Simulation summary

compound, system, functional, remark, impurity segregation energy with respect to the substitutional position in bulk W (negative = attractive) [eV]
"grain-boundary Ni in bcc W, S3 (111)[1-10] symmetric tilt boundary", "on the most open W site of the GB, 1 solute/0.70 nm²", r²SCAN, this method missed its lab check, -0.48